Simulation summary

When BaSrF<sub>4</sub> (space group No. 166) is calculated with HSE06@PBE, the calculated smallest direct gap is 8.640 eV.

When a sheet of Si4H is calculated with PBE, the calculated smallest direct gap is 1.769 eV.